First-principles data

With r²SCAN+rVV10, we obtain for calcium-doped HfO2 in the polar Pca2_1 phase, Ca on 3.12% of cation sites with compensating V_O on 1.56% of O sites ((001) film at +2% biaxial strain, one quasi-random Hf31CaO63 cell) a mean net Bader charge of Ca of 1.58 e, a mean net Bader charge of Hf of 2.73 e and a mean net Bader charge of O of -1.37 e. With r²SCAN+rVV10, we obtain for Hf0.5Zr0.5O2 (polar orthorhombic, Pca2_1) with Ca on 3.12% of cation sites and O-site vacancies of which 1.56% of O sites are compensating and 1.56% uncompensated (stress-free, one quasi-random Zr16Hf15CaO62 cell) a mean net Bader charge of Ca of 1.58 e, a mean net Bader charge of Hf of 2.73 e, a mean net Bader charge of Zr of 2.61 e and a mean net Bader charge of O of -1.36 e. Calculations on m-phase HfO2 (P21/c) containing calcium at 6.25% and molybdenum at 6.25% of all cations (stress-free, one quasi-random Hf28Ca2Mo2O64 cell) with r²SCAN+rVV10 yield a mean net Bader charge of Ca of 1.57 e, a mean net Bader charge of Hf of 2.72 e, a mean net Bader charge of Mo of 2.85 e and a mean net Bader charge of O of -1.33 e. With r²SCAN+rVV10, we obtain for Ca:HfO2 in the antipolar Pbca phase, 6.25 cation% Ca, with compensating V_O on 3.12% of O sites (stress-free, one quasi-random Hf30Ca2O62 cell) a mean net Bader charge of Ca of 1.59 e, a mean net Bader charge of Hf of 2.72 e and a mean net Bader charge of O of -1.37 e.